{"formula": "ordered Hf0.75Ti0.25O2", "sg": "P-43m", "case": "Ti-site Si, 1 in 4", "xc": "GGA-PBE", "calculated largest eigenvalue gap in the neighborhood of the Fermi level [eV]": 3.379, "calculated occupied-unoccupied gap [eV]": 3.379}
{"formula": "Na3AsSe3", "sg": "P2_13", "case": "Se-site I, 1 in 12", "xc": "mBJ", "remark": "doubtful", "calculated largest eigenvalue gap in the neighborhood of the Fermi level [eV]": 1.300}
{"formula": "ordered CdSe0.4Te0.6", "sg": "Cm", "xc": "r²SCAN", "calculated largest eigenvalue gap in the neighborhood of the Fermi level [eV]": 1.036, "calculated occupied-unoccupied gap [eV]": 1.036, "measured": "CdSe0.4Te0.6 (alloy): band gap = 1.32 eV (minimum of gap versus composition)"}
{"formula": "ordered ZnS0.625Se0.375", "sg": "P3m1", "xc": "SCAN", "calculated largest eigenvalue gap in the neighborhood of the Fermi level [eV]": 1.998, "calculated occupied-unoccupied gap [eV]": 1.998}
{"formula": "CsAgO", "sg": "I4/mmm", "xc": "B3LYP", "calculated largest eigenvalue gap in the neighborhood of the Fermi level [eV]": 3.228, "calculated occupied-unoccupied gap [eV]": 3.228}
{"formula": "BaPbSSe", "sg": "R3m", "case": "neutral Se vacancy, 28-atom cell", "xc": "HSE06@PBE", "calculated largest eigenvalue gap in the neighborhood of the Fermi level [eV]": 1.543, "calculated occupied-unoccupied gap [eV]": 1.543}
{"formula": "body-centered tetragonal C", "case": "neutral interstitial F atom, 32-atom cell", "xc": "HSE", "remark": "doubtful: the moment doesn't fit the electron count, so bands are partly filled on this k-mesh", "calculated largest eigenvalue gap in the neighborhood of the Fermi level [eV]": 2.548, "calculated occupied-unoccupied gap [eV]": 0.000, "total magnetic moment per cell [μ_B]": 0.750, "maximum site-projected spin moment [μ_B]": 0.124, "measured": "undoped C (phase not stated): band gap = 5.5 eV (293 K, insulating carbon)"}
{"formula": "InGa2AlO6", "sg": "Cm", "xc": "HSE06@PBE", "calculated largest eigenvalue gap in the neighborhood of the Fermi level [eV]": 3.776, "calculated occupied-unoccupied gap [eV]": 3.776}
{"formula": "CdZn5O6", "sg": "P3m1", "xc": "HSE06@PBE", "calculated largest eigenvalue gap in the neighborhood of the Fermi level [eV]": 1.736, "calculated occupied-unoccupied gap [eV]": 1.736}
{"formula": "TaRuSb", "sg": "F-43m", "case": "Mn substituting for Ru, 1 in 8", "xc": "GGA-PBEsol", "remark": "doubtful: the moment doesn't fit the electron count, so bands are partly filled on this k-mesh", "calculated largest eigenvalue gap in the neighborhood of the Fermi level [eV]": 0.253, "calculated occupied-unoccupied gap [eV]": 0.000}
{"formula": "LiCu3I4", "sg": "P-43m", "case": "I-site Br, 1 in 16", "xc": "GGA-PBEsol", "calculated largest eigenvalue gap in the neighborhood of the Fermi level [eV]": 1.569, "calculated occupied-unoccupied gap [eV]": 1.569}
{"formula": "MgInAlO4", "sg": "R3m", "case": "neutral interstitial Cu atom, 28-atom cell", "xc": "GGA-PBE", "calculated largest eigenvalue gap in the neighborhood of the Fermi level [eV]": 1.092, "calculated occupied-unoccupied gap [eV]": 0.000}
{"formula": "ScGa2AlO6", "sg": "R3", "case": "neutral vacant Al site, 40-atom cell", "xc": "GGA-PBE", "calculated largest eigenvalue gap in the neighborhood of the Fermi level [eV]": 3.822, "calculated occupied-unoccupied gap [eV]": 0.000}
{"formula": "CdZnW2O8", "sg": "P2", "case": "O-site N (site 2 of 4), 12.5% N", "xc": "HSE06@PBE", "remark": "doubtful", "calculated largest eigenvalue gap in the neighborhood of the Fermi level [eV]": 2.226}
{"formula": "AlPO4", "sg": "I-4", "case": "under -1% of biaxial strain in the (001) plane", "xc": "GGA-PBEsol", "calculated largest eigenvalue gap in the neighborhood of the Fermi level [eV]": 5.795, "calculated occupied-unoccupied gap [eV]": 5.795, "measured": "unstrained AlPO4 (phase not stated): optical gap = 8.1 eV"}
{"formula": "Hf2ZrTiO8", "sg": "P-42m", "case": "neutral vacant Hf site, 24-atom cell", "xc": "HSE", "calculated largest eigenvalue gap in the neighborhood of the Fermi level [eV]": 3.005, "calculated occupied-unoccupied gap [eV]": 0.168, "total magnetic moment per cell [μ_B]": 0.000, "maximum site-projected spin moment [μ_B]": 0.378}
{"formula": "B2NAs", "sg": "P-4m2", "case": "neutral As-on-N antisite defect, 32-atom cell", "xc": "HSE", "calculated largest eigenvalue gap in the neighborhood of the Fermi level [eV]": 0.998, "calculated occupied-unoccupied gap [eV]": 0.998}
{"formula": "GeSb2Te4", "case": "nanosheet", "xc": "HSE06@PBE", "remark": "doubtful: the step to a band edge, which was taken from another method's bands, may not hold here", "calculated largest eigenvalue gap in the neighborhood of the Fermi level [eV]": 0.639, "calculated occupied-unoccupied gap [eV]": 0.639}
{"formula": "KCaCO3F", "sg": "P-6m2", "xc": "HSE06@PBE", "calculated largest eigenvalue gap in the neighborhood of the Fermi level [eV]": 6.185, "calculated occupied-unoccupied gap [eV]": 6.185}
{"formula": "ordered Mo0.75W0.25S2", "sg": "Imm2", "xc": "HSE06@PBE", "calculated largest eigenvalue gap in the neighborhood of the Fermi level [eV]": 1.394, "calculated occupied-unoccupied gap [eV]": 1.394}
{"formula": "rock-salt BaO", "sg": "Fm-3m", "xc": "HSE06@PBE", "calculated largest eigenvalue gap in the neighborhood of the Fermi level [eV]": 3.496, "calculated occupied-unoccupied gap [eV]": 3.496, "measured": "band gap = 4.2 eV (single crystal)"}
{"formula": "GaGeTe", "case": "neutral Ge-on-Te antisite in a sheet, 24-atom cell", "xc": "HSE", "calculated largest eigenvalue gap in the neighborhood of the Fermi level [eV]": 0.835, "calculated occupied-unoccupied gap [eV]": 0.835}
{"formula": "rutile-type ZrO2", "sg": "P42/mnm", "case": "La substituting for Zr, 1 in 8", "xc": "r2SCAN+D3(BJ)-ATM", "calculated largest eigenvalue gap in the neighborhood of the Fermi level [eV]": 4.147, "calculated occupied-unoccupied gap [eV]": 0.000, "measured": "undoped ZrO2 (phase not stated): band gap = 5.8 eV (indirect)"}
{"formula": "Sc2GaAlO6", "sg": "R3", "xc": "PBE0", "calculated largest eigenvalue gap in the neighborhood of the Fermi level [eV]": 6.974, "calculated occupied-unoccupied gap [eV]": 6.974}